HSE predicts that Cd5OSe4 (space group #119) has a min. optical phonon freq. at Γ (imag. as negative) of 32.58 cm^-1.